AuAg4Sn (C2/m) was studied in AM05, where its volume equals 18 Å³/atom.
Within LAK, NiRh2MgC (P4/mmm, tetragonal) (-0.8% equibiaxial strain in (110)) is found to have a density of states within about 0.2 eV of the Fermi level of 0.247 states/eV per atom.
CdK3H5 (I4/mcm, tetragonal) was studied in PBEsol, where its formation energy equals -0.2 eV/atom.
Within GW (G₀W₀@r2SCAN), BaSrSb2O4Cl2 (Amm2) is found to have a calculated smallest direct gap of 4.711 eV.